ωB97M-V//r²SCAN+rVV10 run on biaxially strained Cl-covered Si(001)-(2×1), ε = −1.5%, reaction GeH4(g) + Cl* → H* + GeH3Cl(g) (exchange with a surface group; the two bonds swap partners) at a surface Si atom, 2.29 nm² supercell (remark: not checked against measurements; includes a rearrangement after desorption) finished: ΔE_des of the gaseous product = 0.05 eV
RPBE//r²SCAN+rVV10 run on SiO₂(101) surface in the α-cristobalite phase with a silanol number of 4.9 OH/nm² (single silanols), etch step (*O)2Si(OH)2 + H2O(g) + NH3(g) → (*O)Si(OH)3 + *OH + NH3(g) (H2O breaking the Si-O back bond, with NH3 as the proton's relay; once the site has reacted with 1 H2O), cell area 1.63 nm² (remark: not checked against measurements; a better way to the gas may need less) finished: E_des of the gaseous product = 0.39 eV